compound	space group	system	method	remark	surface energy per unit area [J m-2]
GdPtP(11-20) surface	P-6m2, no. 187	4.1-Å-thick slab	DFT (r2SCAN)	doubtful: it includes the strain energy of another functional's geometry	1.51
Mg2Ni3As(10-10) surface	P63/mmc, no. 194	8.6-Å-thick slab	DFT (r2SCAN)	-	1.60
Ca2Al3(100) surface	Fdd2, no. 43	7.6-Å-thick slab	hybrid DFT (HSE06)	doubtful: it includes the strain energy of another functional's geometry	0.84
BaNbRhO6(11-20) surface	P312, no. 149	5.3-Å-thick slab	SevenNet-0 (machine-learned potential)	-	0.48
Ag7Al(100) surface	I4/mmm, no. 139	6.1-Å-thick slab	HSEsol	doubtful: it includes the strain energy of another functional's geometry	1.11
Ba2HgAsBi	Cmc21	(100) surface, 9.5 Å film	vdW-DF3-opt2	doubtful: it includes the strain energy of another functional's geometry	0.68
Ta2RuFe3	P63/mmc	(10-10) surface, 4.1 Å film	HSE12	doubtful: it includes the strain energy of another functional's geometry	2.38
VMo4(010) surface	C2/m, no. 12	4.4-Å-thick slab	HSEsol+SOC	doubtful: it includes the strain energy of another functional's geometry	3.34
SrIn2SnO6(11-20) surface	R-3, no. 148	11.1-Å-thick slab	hybrid DFT (HSE06)	-	1.05
Pt2Ni5Ga2	C2/m	(110) surface, 6.8 Å film	hybrid DFT (HSE06)	doubtful: it includes the strain energy of another functional's geometry	2.07
Y3Rh2Sn(101) surface	P4/mmm, no. 123	9.7-Å-thick slab	HISS	doubtful: it includes the strain energy of another functional's geometry	1.36
KTlSe2(101) surface	I4/mcm, no. 140	13.2-Å-thick slab	DFT (r2SCAN)	-	0.36
RuSbP	Pmn21	(010) surface, 11.1 Å film	DFT (r2SCAN)	doubtful: it includes the strain energy of another functional's geometry	1.73
CaSc4Pd5(110) surface	P4/mmm, no. 123	4.7-Å-thick slab	PET-MAD-S 1.6 (machine-learned potential)	-	1.13
Pu2Rh2In(100) surface	P4/mbm, no. 127	3.7-Å-thick slab	DFT-PBEsol	-	1.47
NbPd2(110) surface	I4/mmm, no. 139	9.4-Å-thick slab	LDA (VWN)	doubtful: it includes the strain energy of another functional's geometry	2.08